{"compound": "CH3/θ-CuAl2(001) (Al termination, Cl precoverage 9.6 nm⁻²)", "system": "1.46 nm² cell", "method": "RPBE//rev-vdW-DF2", "remark": "the same calculation in rev-vdW-DF2 missed its lab check on clean surfaces; the surface itself rearranges; an adsorbed state may be short-lived; the layer has a lower arrangement that the search missed; may include a further rebuilding of the surface", "E_ads (negative if bound) [eV]": -1.35, "change in E_ads with respect to the pristine surface (positive = less strongly bound) [eV]": 0.60}
{"compound": "single Re atom on free-standing ML 1H-MoS2 with a pair of nearest-neighbour vacant S columns", "system": "at the transition state for passing through", "method": "r2SCAN+rVV10", "vertical distance from the sheet midplane [Å]": 0.00, "net Bader charge of Re [e]": -0.05, "local magnetic moment on the Re atom from Hirshfeld partitioning [μB]": 0.20, "total spin moment of the cell [μB]": 1, "shortest Re–Mo distance d_min [Å]": 2.27, "shortest Re–S distance d_min [Å]": 2.44}
{"compound": "diamond cubic Si", "space_group": "Fd-3m", "system": "H_i defect", "method": "r2SCAN with HSE06 band edges", "(+1/−1) CTL above the VBM [eV]": 0.84, "(+1/−1) CTL below the CBM [eV]": 0.30}
{"compound": "TiH* → Ti* + H* on the N,Ti-terminated (100) face of TiN", "method": "rev-vdW-DF2", "Ti-H separation at the saddle point for the dissociating bond [Å]": 4.01, "transition-state imaginary-mode wavenumber with immobile slab atoms, sign dropped [cm⁻¹]": 80, "net atomic Bader charges summed over the adsorbate in the transition state [e]": 0.08, "change in forward activation energy on including zero-point energy [eV]": -0.03}
{"compound": "an extra Li atom in amorphous SiOCN with 11% H", "system": "charge +1, Fermi level at mid-gap, mean over cells' lowest sites", "method": "DD-PBE0 on r2SCAN geometries", "remark": "not checked against measurements; the glass is a bond-switching model", "E_sol vs. isolated Li atom [eV]": -3.10}
{"compound": "the reaction CCCHCHCC* → CHCHCC* + C2* on Si/Ti-terminated C54-TiSi2(131) (axes a < b < c)", "method": "harmonic transition-state theory on r2SCAN+rVV10//rev-vdW-DF2", "remark": "the same calculation in rev-vdW-DF2 missed its lab check on barriers; the saddle has no imaginary mode on a rigid slab; a much lower path may exist; the saddle is mainly another motion than the bond's breaking", "base-10 logarithm of the forward reaction rate constant in s⁻¹ at 200 °C": -5.4, "base-10 logarithm of the forward reaction rate constant in s⁻¹ at 300 °C": -2.1, "base-10 logarithm of the forward reaction rate constant in s⁻¹ at 400 °C": 0.2, "log₁₀(k_−1/s⁻¹), reverse step, per site with θ = 1 for each reacting adsorbate, T = 300 °C": -2.0}
{"compound": "gaseous BCl2(StBu)", "system": "name: (tert-butanethiolato)dichloroborane", "method": "ωB97M-V//ωB97X-D3(BJ)", "S 3p weight in the hole orbital created by vertical ionization [%]": 75, "Cl 3p weight in the hole orbital created by vertical ionization [%]": 12, "B 2p weight in the hole orbital created by vertical ionization [%]": 5, "C 2p weight in the hole orbital created by vertical ionization [%]": 4, "RMS radius of the vertically ionized orbital [Å]": 1.7}
{"compound": "α-cristobalite SiO2(101) with surface densities of 2.4 × 10^14 cm⁻² OSiMe3 and 2.4 × 10^14 cm⁻² OH", "system": "etch step (*O)Si(CH3)3 + HI(g) → (*O)SiI(CH3)2 + CH4(g) (HI replacing CH3), 1.63 nm² cell", "method": "transition-state theory on RPBE//r2SCAN+rVV10", "remark": "r2SCAN+rVV10 missed its lab check on barriers", "log10 of the rate in s⁻¹ at which a free site reacts over the barrier with the gas at 1 Torr, 25 °C": -29.7, "log10 of the rate in s⁻¹ at which a free site reacts over the barrier with the gas at 1 Torr, 250 °C": -16.2, "log10 of the rate in s⁻¹ at which a free site reacts over the barrier with the gas at 1 Torr, 600 °C": -9.0}